Calculated properties

[LAK with a full core hole on r2SCAN geometries] amorphous Ga2O3 (a-Ga2O3), O atom (neighbours Ga at 1.95 Å (which has 3 O), Ga at 1.97 Å (5 O), Ga at 2.00 Å (4 O), Ga at 2.10 Å (5 O); 2.22 Å from the defect) at an O vacancy (charge 0; the missing O was bonded to 3 Ga; nearest metals Ga at 1.6 Å, Ga at 1.6 Å, Ga at 1.9 Å, Ga at 3.4 Å and Ga at 3.5 Å) (remark: such values missed their lab check; a learned potential made the glass): O K-edge absorption onset shift relative to the same atom without the defect = -0.98 eV, shift in the center of gravity of the O K-edge absorption relative to the same atom without the defect = -0.23 eV
[r2SCAN with a full core hole] amorphous InGaZnO4, O atom (neighbours Ga at 1.91 Å (which has 5 O), Zn at 2.01 Å (5 O), In at 2.08 Å (4 O); 2.61 Å from the defect) at an O vacancy (charge 0; the missing O was bonded to 2 In, 1 Ga and 1 Zn; nearest metals In at 1.8 Å, Zn at 1.9 Å, Ga at 2.2 Å, In at 2.7 Å and Zn at 3.2 Å) (remark: such values missed their lab check; a learned potential made the glass): O K-edge absorption onset shift relative to the same atom without the defect = -0.31 eV, shift in the center of gravity of the O K-edge absorption relative to the same atom without the defect = -0.23 eV
[r2SCAN with a full core hole] a-InGaZnO (In:Ga:Zn = 3:1:1), O atom (of those within 4 Å) whose 1s level changes most at an O vacancy (charge +2) (remark: such values missed their lab check; a learned potential made the glass; some sites aren't minima in HSE06; some sites include a lasting rearrangement of the glass): chemical shift of the O K-edge NEXAFS onset from the same atom's defect-free value, mean across 16 sites = -0.12 eV, shift in the O K-edge onset energy relative to the same atom in the defect-free structure, lowest value among 16 sites = -0.75 eV, chemical shift of the O K absorption edge onset relative to the same atom with no defect (top of the range over 16 sites) = 0.32 eV, 1σ width of the distribution of O K-edge absorption onset shifts over 16 sites = 0.32 eV, mean shift of the O K-edge absorption onset for the 3 sites coordinated by 2 In and 1 Ga, relative to the same atom in the defect-free structure = 0.00 eV, shift of the onset of the O K-edge absorption (relative to the same atom without the defect, mean over the 3 sites where it's bonded to 3 In) = -0.16 eV
[r2SCAN with a full core hole] amorphous In2O3, O atom (neighbours In at 2.04 Å (which has 5 O), In at 2.12 Å (6 O), In at 2.13 Å (5 O); 2.6 Å from the defect) at an O vacancy (charge +2; the missing O was bonded to 4 In; nearest metals In at 2.3 Å, In at 2.5 Å, In at 2.5 Å, In at 2.6 Å and In at 3.1 Å) (remark: such values missed their lab check; a learned potential made the glass): O K-edge absorption onset shift relative to the same atom without the defect = -0.37 eV, shift in the center of gravity of the O K-edge absorption relative to the same atom without the defect = -0.19 eV
[LAK with a full core hole on r2SCAN geometries] a-InGaZnO (In:Ga:Zn = 5:1:6), O atom (neighbours Zn at 2.00 Å (which has 4 O), In at 2.10 Å (5 O), In at 2.11 Å (6 O), Zn at 2.13 Å (4 O); 2.59 Å from the defect) at an O vacancy (charge 0; the missing O was bonded to 2 In and 2 Zn; nearest metals In at 1.4 Å, Zn at 2.2 Å, Zn at 2.6 Å, Zn at 2.6 Å and In at 2.7 Å) (remark: such values missed their lab check; a learned potential made the glass): O K-edge absorption onset shift relative to the same atom without the defect = -0.34 eV, shift in the center of gravity of the O K-edge absorption relative to the same atom without the defect = -0.09 eV
[LAK with a full core hole on r2SCAN geometries] a-InZnO (In:Zn = 1:3), O atom (of a hydroxyl; neighbours Zn at 2.04 Å (which has 5 O), Zn at 2.10 Å (4 O), In at 2.32 Å (6 O); H at 0.970 Å; 0.97 Å from the defect) at interstitial H (charge +1; as a hydroxyl; nearest metals Zn at 2.4 Å, Zn at 2.4 Å, Zn at 2.4 Å, In at 2.5 Å and In at 2.7 Å) (remark: such values missed their lab check; a learned potential made the glass): O K-edge absorption onset shift relative to the same atom without the defect = 1.95 eV, shift in the center of gravity of the O K-edge absorption relative to the same atom without the defect = 0.67 eV
[r2SCAN with a full core hole] a-InGaZnO (In:Ga:Zn = 4:1:1), O atom (neighbours In at 2.10 Å (which has 6 O), In at 2.11 Å (5 O), Zn at 2.14 Å (4 O), In at 2.18 Å (4 O); 2.7 Å from the defect) at an O vacancy (charge 0; the missing O was bonded to 3 In and 1 Zn; nearest metals Zn at 1.9 Å, In at 2.0 Å, In at 2.1 Å, In at 2.3 Å and In at 3.7 Å) (remark: such values missed their lab check; a learned potential made the glass; it may ionize in a larger cell): O K-edge absorption onset shift relative to the same atom without the defect = -0.73 eV, shift in the center of gravity of the O K-edge absorption relative to the same atom without the defect = 0.01 eV
[r2SCAN with half a core hole] a-InGaZnO (In:Ga:Zn = 2:2:1), O atom (of a hydroxyl; neighbours Zn at 2.00 Å (which has 4 O), In at 2.18 Å (6 O); H at 0.976 Å; 0.98 Å from the defect) at interstitial H (charge +1; as a hydroxyl; nearest metals Zn at 2.4 Å, Zn at 2.4 Å, In at 2.7 Å, In at 3.4 Å and Ga at 3.5 Å) (remark: such values missed their lab check; a learned potential made the glass): O K-edge absorption onset shift relative to the same atom without the defect = 2.05 eV, shift in the center of gravity of the O K-edge absorption relative to the same atom without the defect = 1.15 eV
[r2SCAN with half a core hole] a-InGaO (In:Ga = 3:1), O atom (neighbours Ga at 1.91 Å (which has 5 O), Ga at 1.93 Å (5 O), In at 2.13 Å (5 O); 3.03 Å from the defect) at an O vacancy (charge 0; the missing O was bonded to 1 In and 2 Ga; nearest metals Ga at 2.0 Å, In at 2.0 Å, Ga at 2.7 Å, Ga at 3.2 Å and In at 3.5 Å) (remark: such values missed their lab check; a learned potential made the glass): O K-edge absorption onset shift relative to the same atom without the defect = 0.28 eV, shift in the center of gravity of the O K-edge absorption relative to the same atom without the defect = 0.04 eV
[r2SCAN with half a core hole] a-InGaZnO (In:Ga:Zn = 4:2:3), O atom (of a hydroxyl; neighbours Zn at 2.02 Å (which has 4 O), In at 2.29 Å (6 O), Zn at 2.32 Å (5 O); H at 0.970 Å; 0.97 Å from the defect) at interstitial H (charge +1; as a hydroxyl; nearest metals Zn at 2.3 Å, Zn at 2.6 Å, Zn at 2.7 Å, In at 2.8 Å and In at 2.8 Å) (remark: such values missed their lab check; a learned potential made the glass): O K-edge absorption onset shift relative to the same atom without the defect = 2.38 eV, shift in the center of gravity of the O K-edge absorption relative to the same atom without the defect = 1.21 eV
[r2SCAN with half a core hole] a-InGaZnO (In:Ga:Zn = 1:3:2), O atom (neighbours Ga at 1.82 Å (which has 4 O), Zn at 1.87 Å (4 O), Ga at 1.88 Å (3 O); 3.06 Å from the defect) at an O vacancy (charge 0; the missing O was bonded to 3 Ga; nearest metals Ga at 1.4 Å, Ga at 1.7 Å, Ga at 1.9 Å, Zn at 3.5 Å and Zn at 3.5 Å) (remark: such values missed their lab check; a learned potential made the glass): O K-edge absorption onset shift relative to the same atom without the defect = -0.76 eV, shift in the center of gravity of the O K-edge absorption relative to the same atom without the defect = -0.01 eV
[r2SCAN with a full core hole] a-InGaZnO (In:Ga:Zn = 1:1:2), O atom (of a hydroxyl; neighbours Zn at 1.93 Å (which has 4 O), Zn at 2.05 Å (5 O), Zn at 2.06 Å (4 O); H at 0.984 Å; 0.98 Å from the defect) at interstitial H (charge +1; as a hydroxyl; nearest metals Zn at 2.3 Å, Zn at 2.6 Å, Zn at 2.6 Å, In at 2.7 Å and In at 2.8 Å) (remark: such values missed their lab check; a learned potential made the glass): O K-edge absorption onset shift relative to the same atom without the defect = 1.86 eV, shift in the center of gravity of the O K-edge absorption relative to the same atom without the defect = 0.96 eV
[LAK with a full core hole on r2SCAN geometries] a-InGaZnO (In:Ga:Zn = 5:1:3), O atom (of a hydroxyl; neighbours Zn at 2.03 Å (which has 4 O), In at 2.36 Å (6 O), In at 2.39 Å (6 O); H at 0.969 Å; 0.97 Å from the defect) at interstitial H (charge +1; as a hydroxyl; nearest metals Zn at 2.4 Å, In at 2.7 Å, Ga at 2.8 Å, In at 2.8 Å and Zn at 3.0 Å) (remark: such values missed their lab check; a learned potential made the glass): O K-edge absorption onset shift relative to the same atom without the defect = 1.65 eV, shift in the center of gravity of the O K-edge absorption relative to the same atom without the defect = 0.31 eV
[r2SCAN with a full core hole] a-InGaZnO (In:Ga:Zn = 3:1:2), O atom (of a hydroxyl; neighbours Ga at 1.92 Å (which has 5 O), Zn at 2.07 Å (4 O), In at 2.52 Å (5 O); H at 0.992 Å; 0.99 Å from the defect) at interstitial H (charge +1; as a hydroxyl; nearest metals Zn at 2.3 Å, Ga at 2.4 Å, Zn at 2.7 Å, In at 2.8 Å and Ga at 2.9 Å) (remark: such values missed their lab check; a learned potential made the glass): O K-edge absorption onset shift relative to the same atom without the defect = 2.04 eV, shift in the center of gravity of the O K-edge absorption relative to the same atom without the defect = 0.82 eV
[LAK with a full core hole on r2SCAN geometries] amorphous In-Zn oxide (In:Zn = 1:1), O atom (neighbours Zn at 2.00 Å (which has 4 O), Zn at 2.02 Å (4 O), Zn at 2.09 Å (4 O), In at 2.20 Å (6 O); 3.44 Å from the defect) at an O vacancy (charge 0; the missing O was bonded to 1 In and 3 Zn; nearest metals In at 1.7 Å, Zn at 1.7 Å, Zn at 1.7 Å, Zn at 2.6 Å and Zn at 3.3 Å) (remark: such values missed their lab check; a learned potential made the glass): O K-edge absorption onset shift relative to the same atom without the defect = 0.33 eV, shift in the center of gravity of the O K-edge absorption relative to the same atom without the defect = -0.19 eV
[r2SCAN with a full core hole] a-InGaZnO (In:Ga:Zn = 2:1:1), O atom (neighbours Zn at 1.98 Å (which has 5 O), In at 2.02 Å (5 O), In at 2.15 Å (6 O); 3.02 Å from the defect) at an O vacancy (charge 0; the missing O was bonded to 2 In and 1 Ga; nearest metals Ga at 1.6 Å, In at 1.9 Å, In at 2.6 Å, Zn at 2.7 Å and Zn at 2.9 Å) (remark: such values missed their lab check; a learned potential made the glass): O K-edge absorption onset shift relative to the same atom without the defect = -0.49 eV, shift in the center of gravity of the O K-edge absorption relative to the same atom without the defect = -0.05 eV
[r2SCAN with a full core hole] a-InGaZnO (In:Ga:Zn = 10:1:1), O atom (neighbours Ga at 1.90 Å (which has 4 O), In at 2.09 Å (5 O), In at 2.29 Å (6 O), In at 2.29 Å (4 O); 2.69 Å from the defect) at an O vacancy (charge 0; the missing O was bonded to 3 In; nearest metals In at 2.0 Å, In at 2.1 Å, In at 2.3 Å, In at 2.9 Å and Zn at 3.2 Å) (remark: such values missed their lab check; a learned potential made the glass; it may ionize in a larger cell): O K-edge absorption onset shift relative to the same atom without the defect = -0.76 eV, shift in the center of gravity of the O K-edge absorption relative to the same atom without the defect = -0.24 eV
[r2SCAN with a full core hole] a-InGaZnO (In:Ga:Zn = 1:2:1), O atom (of a hydroxyl; neighbours Ga at 1.85 Å (which has 4 O), In at 2.11 Å (6 O); H at 1.003 Å; 1.0 Å from the defect) at interstitial H (charge +1; as a hydroxyl; nearest metals Ga at 2.5 Å, Ga at 2.5 Å, In at 2.6 Å, Ga at 2.9 Å and Ga at 3.3 Å) (remark: such values missed their lab check; a learned potential made the glass): O K-edge absorption onset shift relative to the same atom without the defect = 2.42 eV, shift in the center of gravity of the O K-edge absorption relative to the same atom without the defect = 1.59 eV
[r2SCAN with a full core hole] a-InGaO (In:Ga = 1:1), O atom (neighbours Ga at 1.95 Å (which has 3 O), In at 2.23 Å (6 O), In at 2.23 Å (6 O), In at 2.37 Å (6 O); 2.6 Å from the defect) at an O vacancy (charge 0; the missing O was bonded to 1 In and 2 Ga; nearest metals Ga at 1.7 Å, Ga at 1.7 Å, In at 2.5 Å, In at 2.9 Å and Ga at 3.2 Å) (remark: such values missed their lab check; a learned potential made the glass): O K-edge absorption onset shift relative to the same atom without the defect = -0.04 eV, shift in the center of gravity of the O K-edge absorption relative to the same atom without the defect = -0.41 eV
[r2SCAN with half a core hole] a-InGaZnO (In:Ga:Zn = 1:1:4), O atom (of a hydroxyl; neighbours Ga at 1.88 Å (which has 4 O), Zn at 2.05 Å (5 O), Zn at 2.24 Å (5 O); H at 1.010 Å; 1.01 Å from the defect) at interstitial H (charge +1; as a hydroxyl; nearest metals Zn at 2.3 Å, Ga at 2.4 Å, Ga at 2.7 Å, Zn at 2.8 Å and Zn at 3.2 Å) (remark: such values missed their lab check; a learned potential made the glass; includes a lasting rearrangement of the glass): O K-edge absorption onset shift relative to the same atom without the defect = 1.88 eV, shift in the center of gravity of the O K-edge absorption relative to the same atom without the defect = 1.50 eV
[r2SCAN with a full core hole] a-InGaZnO (In:Ga:Zn = 2:1:2), O atom (of a hydroxyl; neighbours Zn at 2.09 Å (which has 4 O), In at 2.19 Å (6 O), In at 2.20 Å (6 O); H at 0.998 Å; 1.0 Å from the defect) at interstitial H (charge +1; as a hydroxyl; nearest metals In at 2.6 Å, Zn at 2.7 Å, In at 2.7 Å, In at 2.7 Å and In at 2.8 Å) (remark: such values missed their lab check; a learned potential made the glass): O K-edge absorption onset shift relative to the same atom without the defect = 2.21 eV, shift in the center of gravity of the O K-edge absorption relative to the same atom without the defect = 1.25 eV